Calculated properties

r²SCAN predicts that a (14-50) slab of BaSnF6 in #148 (terminated by F (out of BaSnF2) over half a plane of F, half a plane of F, BaSnF (out of BaSnF2) and 2 F) has a Δz of surface F (positive away from the slab center) of -0.04 Å.
r2SCAN with HSE06 band edges predicts that the point defect V_Se in Zn3GaAlSe6 in #146 (Wyck. 3a, frac. coords. 0 0 0.29) (remark: further charges may be stable) has an E(+2/0) - E_VBM of 1.24 eV, an E_CBM - E(+2/0) of 1.34 eV, an E(0/-2) - E_VBM of 2.14 eV and an E_CBM - E(0/-2) of 0.44 eV.
r²SCAN predicts that the neutral point defect V_Ho in Ho2ReC2 in #62 (4c site (0.03, 0.25, 0.22), under Ho-rich conditions) has an E_form of 4.6 eV.
r²SCAN predicts that a (001) slab of Nb4CoP in #124 (terminated by 4 Nb over CoP) has a work function Φ of 4.2 eV.
HSE predicts that C on O's site in celestine (SrSO4) in Pnma (site 4c at 0.41 0.25 0.91) has an E(+2/0) - E_VBM of 2.94 eV, an E_CBM - E(+2/0) of 5.15 eV, an E(0/-1) - E_VBM of 4.69 eV, an E_CBM - E(0/-1) of 3.41 eV, an E(-1/-2) - E_VBM of 4.76 eV and an E_CBM - E(-1/-2) of 3.34 eV.
r2SCAN+rVV10 with HSE06 band edges gives the point defect Mg_Y in YAuS2 in #166 an E(0/-1) - E_VBM of 0.08 eV and an E_CBM - E(0/-1) of 2.67 eV.
r²SCAN gives a (10-10) slab of BaCu2GeS4 in #152 (terminated by S over Cu, S and BaGe and, on the other side, terminated by S over Ge) a surface energy γ̄ (mean of top and bottom surfaces) of 0.57 J/m² and a mean direction-averaged surface stress (tensile positive) of 0.2 N/m.
r2SCAN+rVV10 gives a self-trapped hole (STH) in Ca6Sb2AsP in #14 a stabilisation energy of the self-trapped state of 0.03 eV, a height of the level above the top of the valence band of 0.36 eV and a lattice deformation energy of 0.33 eV.